DFT results

Bi substituting for Mg in MgZnSn2As4 [I-4] (1 in 5) was studied in r2SCAN, where its computed largest gap near EF equals 0.360 eV and its computed energy gap between occupied and unoccupied states equals 0.000 eV.

Within PBEsol, the (001) surface of CaIn3Bi2 [C2/c] (4.5 Å film) is found to have a specific surface energy of 0.6 J/m^2.

Within PET-OMat-S (machine-learned potential), a neutral strontium monovacancy (V_{Sr}) in In1 Pd2 Si1 Sr1 [No. 129] (30-atom cell, from the pure elements) is found to have a defect formation enthalpy ΔHf of 2.9 eV.

Within r2SCAN, the (10-10) face of Br6 Cs2 Mn1 Sr1 [No. 164] (13.3 Å film) is found to have a net spin moment of 0.5 μ_B/atom.

Within r2SCAN+D3(BJ), a neutral indium monovacancy (V_{In}) (next to 1 Ga and 3 Se) in Ga2 In1 Se2 Te1 [No. 1] (36-atom cell) is found to have a mean outward NN displacement Δr around the defect of 0.350 Å and a maximum host-atom displacement of 1.694 Å.

Within PBEsol, the (3 1 1) face of Sb1 Ti3 [No. 221] (12.4 Å film) is found to have a specific surface energy of 1.7 J/m^2.

A neutral phosphorus-on-arsenic antisite defect (P_{As}) in As1 Ga1 In2 P2 [No. 8] (36-atom cell, from the pure elements) was studied in PBEsol, where its defect formation enthalpy ΔHf equals -0.1 eV.

Within BLYP, a neutral nitrogen monovacancy (V_{N}) (next to 2 Sc and 4 Y) in In1 N6 Sc3 Y2 [No. 10] (24-atom cell, from the pure elements) (remark: doubtful: it includes the strain energy of another functional's geometry) is found to have a defect formation enthalpy ΔHf of 4.3 eV.

Within r2SCAN, substitutional indium on the tin site (In_{Sn}) in B1 Sn3 Zr5 [No. 193] (1 in 12) is found to have a substitution energy E_sub of 0.7 eV.

Within LDA, Ge3 Se4 Sn3 Te2 [No. 8] is found to have an E_form of -0.2 eV atom⁻¹.

A neutral Ti vacancy (site 3 of 3) in Ti6TaAlC4 [P-6m2] (48-atom cell) was studied in PBEsol, where its average DOS within approximately ±0.4 eV of the Fermi level equals 0.491 states/eV per atom.

B2 Nb1 [No. 164] was studied in r2SCAN+SOC, where its average DOS within approximately ±0.4 eV of the Fermi level equals 0.332 states/eV per atom.

Within LDA, Ga5 Ru1 U1 [No. 123] (remark: not the ground state) is found to have an average DOS within approximately ±0.4 eV of the Fermi level of 0.993 states/eV per atom, a spin polarization near the Fermi level of 21.08 % and a largest on-site spin moment of 1.124 Bohr magnetons.

Within HSE06, the (10-10) face of Ga2 Pd2 Y1 Zn1 [No. 164] (11.0 Å film) is found to have an average DOS within approximately ±0.2 eV of the Fermi level of 0.436 states/eV per atom.

Within PBEsol, Co3AuSn2 [P-3m1] is found to have an incompressibility of 165 GPa.

A neutral phosphorus monovacancy (V_{P}) in Ir5 P1 Zr1 [No. 123] (28-atom cell, from the pure elements) was studied in HSE06 (remark: doubtful: it includes the strain energy of another functional's geometry), where its defect formation enthalpy ΔHf equals 6.2 eV.